{"compound": "HgIn2Bi", "space_group": "Fm-3m", "method": "r²SCAN+rVV10", "N(E_F) with SOC [per eV per atom]": 0.34}